Simulation summary

When HfZr2TiO8 (P2) (P2 order with 75% unlike pairs) is calculated with PBE0 (remark: doubtful: it includes the strain energy of another functional's geometry), the relative energy taking the C222 atomic ordering with 100% unlike-species pairs as zero is 0.325 meV per atom.